First-principles data

At the r²SCAN+rVV10 level, the reaction PH3(g) → PH2* + H* (dissociative adsorption; PH2 goes to the Al atom and H to the N atom) at two bonded surface atoms (bare Al and bare N) on bare (10-10) face of AlN (1.23 nm² cell) (remark: not checked against measurements) shows a reactant adsorption energy (negative if bound) of -1.16 eV and an E(product) − E(separated reactants) of -2.48 eV.

At the rev-vdW-DF2 level, the reaction Ti(CH3)2Cp2(g) + SiHCl3(g) + 5 H2(g) → TiSi(s) + 6 C2H4(g) + 3 HCl(g) (remark: this method missed its lab check, putting depositions too far uphill) shows a ZPE-uncorrected reaction energy (electronic energies only) of 3.34 eV, a free energy of reaction, ΔG_r, at 200 °C and a partial pressure of 1 bar for each gas of 1.67 eV, a free energy of reaction, ΔG_r, at 300 °C and a partial pressure of 1 bar for each gas of 1.23 eV and a free energy of reaction, ΔG_r, at 400 °C and a partial pressure of 1 bar for each gas of 0.81 eV.

According to TASK on r²SCAN geometries, InP (F-43m) with C on 1.56% of the In sites (3.1×10²⁰ cm⁻³) (periodic array of neutral dopants, at the undoped r2SCAN+rVV10 lattice, site symmetry 3m, no spin-orbit coupling) (remark: not checked against measurements; another form is close in energy, and other methods may prefer it) has a shift of the lowest majority-spin VBM-derived level upon doping of -0.018 eV, a spectral weight of the lowest majority-spin VBM-derived level of 81 %, a change in energy with doping of the next-to-lowest level split from the top of the valence band, for majority spin of 0.407 eV and a majority-spin spectral weight of the second-lowest level of the split valence band edge of 11 %.

At the r²SCAN+rVV10 level, the reaction Si3H8(g) → SiH(SiH3)2* + H* (dissociative adsorption) at two neighbouring atoms of a step's edge (bare Si and bare Si) on otherwise H-terminated Si(001)-(2×1) with nonrebonded SB steps (4.73 nm² cell) shows a Si-Si bond length of the newly formed bond in the product of 2.36 Å and a new H-Si bond length in the product of 1.50 Å.

At the RPBE//r²SCAN+rVV10 level, the etch step (*O)SiF3 + CH2F2(g) → *OCH2F + SiF4(g) (CH2F2 breaking the last Si-O back bond; once the site has reacted with 1 HF) on α-quartz SiO2(0001) with 9.7 geminal silanols per nm² (1.44 nm² cell) (remark: not checked against measurements) shows an E(separated products) − E(separated reactants) of -0.33 eV.

According to DD-RSH-CAM, P on O's site in tetragonal PbTiO3 [P4mm] (on the 2c site with 2 Ti neighbours at a mean 1.97 Å) has a closest phosphorus–oxygen distance, charge state +7 of 1.60 Å, a Δr(P) from the lattice site, q = +7 of 1.98 Å, a closest phosphorus–oxygen distance, charge state +6 of 1.64 Å, a Δr(P) from the lattice site, q = +6 of 1.96 Å, a closest phosphorus–oxygen distance, charge state +5 of 1.68 Å and a Δr(P) from the lattice site, q = +5 of 1.97 Å.

According to ωB97X-D3(BJ), the Pt(CH3)2(CO)···SiH2Cl2 precursor complex on the gas-phase oxidative-addition pathway to Pt(SiH2Cl)(CH3)2Cl(CO) (singlet) has a ΔS(298 K, 1 bar) relative to separated reactants of -176.0 J/(mol K), a r(Pt–H) for the extra bond linking the two reactants of 1.66 Å, a Mayer bond order (MBO) of the additional Pt–H bond linking the reactants of 0.51 and a net Hirshfeld charge on the first reactant moiety of 0.10 e.

According to r²SCAN+rVV10, the band of the bend of OH bonded to two Al (the highest in wavenumber of 4 such; one mode per cell) at the reacting site after the step O-H* + Si(nPr)Cl3 → O-Si(nPr)Cl2* + HCl on hydroxylated α-Al2O3(0001) with a bridging OH density of 15.3 nm⁻² (1.4 nm² cell) (remark: not checked against measurements; the product may have lower forms) has an out-of-plane IR intensity per cell of 2.1 km/mol.

According to PBEsol ΔSCF on r²SCAN+rVV10 geometries, a surface Rh atom (bonded to 9 Rh, and to Cl and Ti of the adsorbate; 0.1 Å above the adsorbate-free surface's top heavy atom; one of 2 alike) beside the adsorbed product of the step TiCl3* → TiCl2* + Cl* (earlier: TiCl4 dissociates at its bond to Cl) on clean Rh(111) (coverage 1.01 per nm²) (remark: its lab check passed, but had no case like this; the product may have lower forms) has a binding energy of the Rh 3d5/2 photoemission line (zero at the Fermi level, calibrated using one measured line) of 306.94 eV and a Rh 3d5/2 CLS relative to the substrate component of -0.28 eV.

According to HSE06 hybrid DFT, Mg at the Ga position neighboring Be at the Ga position (Mg_Ga–Be_Ga) in wurtzite gallium nitride [P63mc] (net spin 1 μB at charge +1 and 0 μB at charge 0) (remark: one charge is never the lowest (negative U); the spin is unsure; from an extrapolated curve; such values missed their lab check) has an E_rel (q = +1, from the q = 0 geometry) of 1.03 eV and a S (q = +1, from the q = 0 geometry) of 19.

According to RPBE//rev-vdW-DF2, the conversion of surface-bound Al(CH3)2 and CoCl2 into surface-bound Al(CH3)2Cl and CoCl on Co(0001) (remark: the path may rise further; only an estimate, as no saddle converged; a reactant or product has no intact minimum; further bonds break past the saddle) has a barrier height from the separately adsorbed reactants of 0.50 eV.

According to r2SCAN meta-GGA, interstitial H at the (110) twin boundary in monoclinic HfO2 (most stable site, charge -1, one solute atom per 1.15 nm²) (remark: no finite-size charge correction) has a shortest H-Hf distance from the solute of 2.07 Å, a shortest H-O distance from the solute of 2.16 Å, a Bader charge of the hydrogen solute of -0.57 e and a Voronoi polyhedral volume of the H solute atom of 9.0 Å^3.

At the HSE06 hybrid DFT level, polar orthorhombic HfO2 (space group Pca2_1) with 3.12% of the cations replaced by La and 1.56% of the anions replaced by H (stress-free, one quasi-random Hf31LaO63H cell) shows a mean strain-clamped static permittivity, electronic plus ionic of 21.0, a long-axis (a) static dielectric constant, strain-clamped of 18.5, a strain-clamped static dielectric constant ε_bb of 22.6 and an ε_c at fixed strain (static, polar axis) of 21.9.

According to r2SCAN meta-GGA, Ni substituting for Al at the Σ3 (112)[1-10] symmetric tilt grain boundary in L12 Al3Sc (most stable site, one solute atom per 1.64 nm²) has a shortest Ni-Al distance from the solute of 2.51 Å, a shortest Ni-Sc distance from the solute of 2.74 Å, a Bader charge of the nickel solute of -1.60 e and a Voronoi polyhedral volume of the Ni solute atom of 14.7 Å^3.

According to HSE06 ΔSCF on r²SCAN+rVV10 geometries, a Cl atom (bonded to 2 In of the surface) of reacted HCl (split into Cl (on In) and H (on O)) on C-type (bixbyite) In2O3(111) without adsorbates (coverage 0.56 per nm²) (remark: its lab check passed, but had no case like this; other products may be lower) has a Cl 2p3/2 binding energy (referenced to the vacuum level of the adsorbate-free surface, calibrated to one measured line) of 203.52 eV.

According to rev-vdW-DF2, Ru(C6H6)(ads) → Ru(ads) + C6H6(ads) on RuAl(100), Al termination, Al precoverage 9.3 nm⁻² (1.07 nm² cell) (remark: this method puts whole depositions too far uphill) has a reaction energy relative to isolated adsorbed species, without coadsorbate interactions of 0.82 eV.

According to r2SCAN meta-GGA, a substitutional Se atom (Se_C) in diamond (carbon) (net spin 0 μB at charge 0 and 1 μB at charge -1, in a metastable form at charge 0) (remark: one charge would lose its carrier to a band; such energies were too low in their lab check) has a Franck-Condon photoionization energy for electron release from charge -1 of 0.07 eV and a photon energy of vertical emission on hole capture at charge -1, if radiative of 4.29 eV.

According to LAK with a full core hole on r²SCAN geometries, an O atom (neighbours Ga at 1.79 Å (which has 4 O), Ga at 1.88 Å (4 O), Ga at 1.91 Å (5 O)) in non-crystalline Ga-Zn oxide of metal composition Ga:Zn = 5:1 (defect-free, quenched sample 2, 1 eV broadening, energy scale calibrated to ZnO's measured peak) (remark: not checked against measurements; a learned potential made the glass) has an O K-edge peak absorption cross section (single peak) of 1.45 Mb.

At the r²SCAN+rVV10 level, ZrO2 in the polar orthorhombic (Pca2₁) phase with anion-site N (3.12%) and compensating vacancies on 1.56% of the O sites ((111) film at -2% biaxial strain, Zr32O61N2 cell, uniform polarization reversal with the polar and spacer layers swapping roles) shows a volume per cation at the transition state of 33.59 Å^3 and a theoretical energy gap (at the transition state) of 3.28 eV.

At the LAK on r²SCAN geometries level, an In atom (bonded to 5 O at 2.06 to 2.20 Å) in non-crystalline In-Ga oxide of metal composition In:Ga = 3:1 (defect-free, quenched sample 7) (remark: such values missed their lab check, which had only other elements; a learned potential made the glass) shows a C_Q(¹¹⁵In) of -158 MHz.

According to harmonic transition-state theory on optB88-vdW//rev-vdW-DF2, the decomposition of Co(CH2CHCH2)(CO)3* to Co(CO)3* + CH2CHCH2* on H-covered Co/Si-terminated CoSi(100) at 15.4 H/nm² (1.56 nm² cell) (remark: the same calculation in rev-vdW-DF2 missed its lab check on clean surfaces' barriers; DFT didn't follow the whole path; may be too fast, as any rise to the separated fragments isn't counted) has a decadic logarithm of the reactive sticking coefficient at 300 °C in the absence of blocking by the layer of -5.8.

According to HSE06 at r²SCAN's lattice, O in an interstitial position neighboring Al at the Si position (O_i–Al_Si) in 4H-silicon carbide (4H polytype, charge 0, Cs symmetry) has an O-C bond distance at the defect site of 1.364 Å.

According to B3LYP-D4/C-PCM with no outer waters, [Cr(C3H2O4)2(H2O)2]- in aqueous media (octahedral, quartet, ligand bound by 4 carboxyl O; ligand, in any protonation state: malonate) has a shortest Cr–ligand bond distance among the carboxyl O donors of 1.936 Å, a maximum bond length d(Cr–O) to the ligand's carboxyl oxygen of 1.952 Å and a r(Cr–O_water) of 2.079 Å.

According to r2SCAN meta-GGA, WC [P-6m2] (WC-type structure, in tension along [10-11], other stresses relaxed) has a lowest phonon frequency at 10% tensile strain (small-supercell wavevectors, translational modes excluded, negative if imaginary) of 3.76 THz.